Simulation summary

NiPdY6 [Pmc21, no. 26] / r2SCAN / average partial charge on yttrium by Bader partitioning: 0.90 e / average partial charge on nickel by Bader partitioning: -2.68 e / average partial charge on palladium by Bader partitioning: -2.72 e
AsGeIr2Sr [I4mm, no. 107] / r2SCAN / average partial charge on strontium by Bader partitioning: 1.44 e / average partial charge on iridium by Bader partitioning: -0.65 e / average partial charge on germanium by Bader partitioning: 0.06 e / average partial charge on arsenic by Bader partitioning: -0.20 e
YbPuO4 [R-3m] / r2SCAN+U / average partial charge on ytterbium by Bader partitioning: 2.19 e / average partial charge on plutonium by Bader partitioning: 2.62 e / average partial charge on oxygen by Bader partitioning: -1.20 e
Sc6Ru5As [Immm] / r2SCAN / average partial charge on scandium by Bader partitioning: 1.50 e / average partial charge on ruthenium by Bader partitioning: -1.52 e / average partial charge on arsenic by Bader partitioning: -1.40 e
Mg4S5Y [I4/mmm, no. 139] / r2SCAN / average partial charge on yttrium by Bader partitioning: 1.74 e / average partial charge on magnesium by Bader partitioning: 1.71 e / average partial charge on sulfur by Bader partitioning: -1.72 e
CrRh4 [I4/m, no. 87] / r2SCAN / average partial charge on chromium by Bader partitioning: 1.01 e / average partial charge on rhodium by Bader partitioning: -0.25 e
Br6Rb4Sr [R-3c, no. 167] / r2SCAN+rVV10 / average partial charge on rubidium by Bader partitioning: 0.85 e / average partial charge on strontium by Bader partitioning: 1.55 e / average partial charge on bromine by Bader partitioning: -0.82 e
HfIn2O5 [Pnma, no. 62] / r2SCAN / average partial charge on indium by Bader partitioning: 1.96 e / average partial charge on hafnium by Bader partitioning: 2.68 e / average partial charge on oxygen by Bader partitioning: -1.32 e
MgAu2F12 [C2/c] / r2SCAN / average partial charge on magnesium by Bader partitioning: 1.81 e / average partial charge on gold by Bader partitioning: 2.23 e / average partial charge on fluorine by Bader partitioning: -0.52 e
Fe2GaMnN [C2/m, no. 12] / r2SCAN / average partial charge on manganese by Bader partitioning: 0.75 e / average partial charge on iron by Bader partitioning: 0.54 e / average partial charge on gallium by Bader partitioning: -0.27 e / average partial charge on nitrogen by Bader partitioning: -1.55 e
C2H6Cl4STe [P21/c, no. 14] / r2SCAN+rVV10 / average partial charge on carbon by Bader partitioning: -0.16 e / average partial charge on hydrogen by Bader partitioning: 0.09 e / average partial charge on tellurium by Bader partitioning: 1.76 e / average partial charge on sulfur by Bader partitioning: 0.06 e / average partial charge on chlorine by Bader partitioning: -0.51 e
NiAl2O4 [Cm] / r2SCAN+U / average partial charge on nickel by Bader partitioning: 1.31 e / average partial charge on aluminum by Bader partitioning: 2.58 e / average partial charge on oxygen by Bader partitioning: -1.62 e
YScSb2 [Pmmn] / r2SCAN+rVV10 / average partial charge on yttrium by Bader partitioning: 1.72 e / average partial charge on scandium by Bader partitioning: 1.60 e / average partial charge on antimony by Bader partitioning: -1.66 e
AsSn2Te3Y6 [C2/m, no. 12] / r2SCAN+rVV10 / average partial charge on yttrium by Bader partitioning: 1.71 e / average partial charge on tin by Bader partitioning: -1.98 e / average partial charge on arsenic by Bader partitioning: -1.95 e / average partial charge on tellurium by Bader partitioning: -1.44 e
C10H11BrO [P21, no. 4] / r2SCAN+rVV10 / average partial charge on carbon by Bader partitioning: 0.03 e / average partial charge on hydrogen by Bader partitioning: 0.10 e / average partial charge on oxygen by Bader partitioning: -1.20 e / average partial charge on bromine by Bader partitioning: -0.19 e
SrY5Te6 [C2/m] / r2SCAN+rVV10 / average partial charge on strontium by Bader partitioning: 1.36 e / average partial charge on yttrium by Bader partitioning: 1.64 e / average partial charge on tellurium by Bader partitioning: -1.60 e
Au2Pd5V [Pbam, no. 55] / r2SCAN / average partial charge on vanadium by Bader partitioning: 1.33 e / average partial charge on palladium by Bader partitioning: -0.13 e / average partial charge on gold by Bader partitioning: -0.35 e
AlLaO4Ra [P212121, no. 19] / r2SCAN / average partial charge on radium by Bader partitioning: 1.59 e / average partial charge on lanthanum by Bader partitioning: 2.17 e / average partial charge on aluminum by Bader partitioning: 2.53 e / average partial charge on oxygen by Bader partitioning: -1.57 e
iron arsenic sulfide [P21/c, no. 14] / r2SCAN / average partial charge on iron by Bader partitioning: 0.53 e / average partial charge on arsenic by Bader partitioning: 0.08 e / average partial charge on sulfur by Bader partitioning: -0.61 e
NbNiCuZn [F-43m] / r2SCAN / average partial charge on niobium by Bader partitioning: 1.13 e / average partial charge on nickel by Bader partitioning: -0.69 e / average partial charge on copper by Bader partitioning: -0.45 e / average partial charge on zinc by Bader partitioning: 0.01 e
Y4RhZn3 [P4/mmm] / r2SCAN / average partial charge on yttrium by Bader partitioning: 1.52 e / average partial charge on rhodium by Bader partitioning: -1.88 e / average partial charge on zinc by Bader partitioning: -1.40 e
AlSe8Ti4 [F-43m, no. 216] / r2SCAN / average partial charge on aluminum by Bader partitioning: 2.21 e / average partial charge on titanium by Bader partitioning: 1.64 e / average partial charge on selenium by Bader partitioning: -1.10 e
Br6Tl3V [P21/c, no. 14] / r2SCAN+U+rVV10 / average partial charge on thallium by Bader partitioning: 0.70 e / average partial charge on vanadium by Bader partitioning: 1.64 e / average partial charge on bromine by Bader partitioning: -0.62 e
Ga3PtSi2Y3 [P-62m, no. 189] / r2SCAN / average partial charge on yttrium by Bader partitioning: 1.60 e / average partial charge on platinum by Bader partitioning: -1.68 e / average partial charge on gallium by Bader partitioning: -0.03 e / average partial charge on silicon by Bader partitioning: -1.51 e
Sc2CoB6 [Pbam] / r2SCAN / average partial charge on scandium by Bader partitioning: 1.65 e / average partial charge on cobalt by Bader partitioning: 0.26 e / average partial charge on boron by Bader partitioning: -0.59 e
Li4BiNiO6 [C2] / r2SCAN+U / average partial charge on lithium by Bader partitioning: 0.90 e / average partial charge on bismuth by Bader partitioning: 2.54 e / average partial charge on nickel by Bader partitioning: 1.42 e / average partial charge on oxygen by Bader partitioning: -1.26 e
Mo2P3 [P-6m2, no. 187] / r2SCAN / average partial charge on molybdenum by Bader partitioning: 0.87 e / average partial charge on phosphorus by Bader partitioning: -0.58 e
B6Ir8Y3 [Fmmm, no. 69] / r2SCAN / average partial charge on yttrium by Bader partitioning: 1.79 e / average partial charge on iridium by Bader partitioning: -0.72 e / average partial charge on boron by Bader partitioning: 0.07 e
schneiderhöhnite (As5Fe4O13) / r2SCAN+U / average partial charge on iron by Bader partitioning: 1.85 e / average partial charge on arsenic by Bader partitioning: 1.80 e / average partial charge on oxygen by Bader partitioning: -1.26 e
As4LaPaSr2 [P2/m, no. 10] / r2SCAN+rVV10 / average partial charge on strontium by Bader partitioning: 1.43 e / average partial charge on lanthanum by Bader partitioning: 1.67 e / average partial charge on protactinium by Bader partitioning: 1.93 e / average partial charge on arsenic by Bader partitioning: -1.61 e
CsCl-type LuRh / r2SCAN / average partial charge on lutetium by Bader partitioning: 1.54 e / average partial charge on rhodium by Bader partitioning: -1.54 e
Ca4Zn [P-421c, no. 114] / r2SCAN / average partial charge on calcium by Bader partitioning: 0.94 e / average partial charge on zinc by Bader partitioning: -3.36 e